Simulation summary

Calculations on an In vacancy near the HfO2/InAs(001) interface with In termination (cation-terminated InAs(001)/HfO2, lower face, interface 2, 0.2 Å inside the InAs, 2 As + 3 O site coordination) with HISS (remark: one site in one model; shallow levels aren't counted; includes a wider rearrangement of the stack; the defect moves or rebonds away from this site) yield a defect charge q stable over the whole InAs bandgap of 1 e.
With r²SCAN on HSE06 geometries, we obtain for the Mg–Cu complex (Mg_Al–Cu_i) in α-Al2O3 (charge +1, spin 1/2, about C1 symmetry, nucleus: O with 4 Al at 1.90 to 2.08 Å and 1 Cu at 2.09 Å, 2.09 Å from the atom with the most spin) a ¹⁷O quadrupole coupling constant of 2.02 MHz and a N↑ − N↓ in the atom's Voronoi cell of -0.004 electrons.